Computed values

Calculations on D019 La3Al (temperature: 300) with self-consistent phonons (a learned potential corrected by r2SCAN, on DFT's structure as the potential relaxed it when warm) yield a lowest static mode wavenumber in the superlattice at 300 K from SCPH using an r2SCAN-corrected machine-learned force field of 27 cm⁻¹, a static frequency of the softest cell-doubling mode at 300 K (SCPH, r2SCAN-corrected potential) of 35 cm⁻¹, a static frequency of the lowest Γ-point optical phonon at 300 K from SCPH with an r2SCAN-corrected potential of 30 cm⁻¹, a degree of anharmonicity at 300 K with zero-point vibrations included (SCPH, ML potential corrected to r2SCAN) of 0.25, an equilibrium volume at 300 K (SCPH, r2SCAN-corrected MLIP) of 31.39 Å3/atom and a SCPH phonon free energy at 300 K using a machine-learned potential corrected to r2SCAN of -66.4 meV per atom.
With self-consistent phonons (a learned potential corrected by r2SCAN, on DFT's structure as the potential relaxed it when warm), we obtain for Ca3In2O6 (Pbam) (temperature: 300) a lowest static mode wavenumber in the superlattice at 300 K from SCPH using an r2SCAN-corrected machine-learned force field of 30 cm⁻¹, a static frequency of the softest cell-doubling mode at 300 K (SCPH, r2SCAN-corrected potential) of 61 cm⁻¹, a static frequency of the lowest Γ-point optical phonon at 300 K from SCPH with an r2SCAN-corrected potential of 30 cm⁻¹, a vibrational anharmonicity σ at 300 K calculated by SCPH with an r2SCAN-corrected machine-learning force field of 0.243, an equilibrium volume at 300 K (SCPH, r2SCAN-corrected MLIP) of 13.48 Å3/atom and a SCPH phonon free energy at 300 K using a machine-learned potential corrected to r2SCAN of 26.4 meV per atom.
With self-consistent phonons (a learned potential corrected by r2SCAN, on DFT's structure as the potential relaxed it when warm), we obtain for Nb5N4 (I4/m) (temperature: 300) a lowest static mode wavenumber in the superlattice at 300 K from SCPH using an r2SCAN-corrected machine-learned force field of 72 cm⁻¹, a static frequency of the softest cell-doubling mode at 300 K (SCPH, r2SCAN-corrected potential) of 92 cm⁻¹, a static frequency of the lowest Γ-point optical phonon at 300 K from SCPH with an r2SCAN-corrected potential of 72 cm⁻¹, a degree of anharmonicity at 300 K with zero-point vibrations included (SCPH, ML potential corrected to r2SCAN) of 0.20, an equilibrium volume at 300 K (SCPH, r2SCAN-corrected MLIP) of 11.71 Å3/atom and a SCPH phonon free energy at 300 K using a machine-learned potential corrected to r2SCAN of 28.0 meV per atom.